HSE06 gives the H interstitial near the interfaces of a HfO2/SiO2/Si(001) gate stack (interface 2 (first one between SiO2 and HfO2), 4.8 Å into a-HfO2, bonded to 1 O (charge +1) or 3 Hf (charge -1)) (remark: one site in one model; shallow levels aren't counted) a stable charge with the Fermi level at the VBM of Si of 1 e and a stable charge with the Fermi level at the CBM of Si of -1 e.
r2SCAN gives N on Si's site near the interface of Si4O5N2 on Si(001) (3.9 Å into the Si from interface 1) (remark: one site in one model; shallow levels aren't counted) a stable charge with the Fermi level at the VBM of Si of 0.00 e and a stable charge with the Fermi level at the CBM of Si of -1 e.